| Compound | Symmetry | Method | Spin moment at the O site [μB] |
|---|---|---|---|
| tetragonal KO2 | I4/mmm | vdW-DF-cx | 0.33 |
| tetragonal CsO2 | I4/mmm | B3LYP | 0.31 |